We ran r2SCAN ΔSCF on the complex formed by Sn at a substitutional site and N at a substitutional site in Ge (at the measured lattice, charge -1, atom: Ge with 1 N at 1.91 Å and 3 Ge at 2.44 to 2.55 Å, 1.9 Å from the defect) (remark: such values missed their lab check; one k-point can split like atoms by about 0.3 eV) and found that its core-level Ge 2p binding-energy shift (relative to the perfect crystal) is 0.17 eV, its initial-state part of the Ge 2p shift (relative to the perfect crystal) is 0.04 eV and its final-state (screening) part of the Ge 2p shift (relative to the perfect crystal) is 0.13 eV.